Compound  Space group  Theory  Theoretical E$_g$^dir [eV]
Al$_2$GaP$_2$As  No. 156  HSE06@PBE  2.302